DFT results

Compound, Space group, System, Functional, Electron affinity [eV]
monoclinic AgCuF6In, C2/c, "(001) surface, top layer half a layer of Ag, then F, from the bulk band edges", r²SCAN, 5.27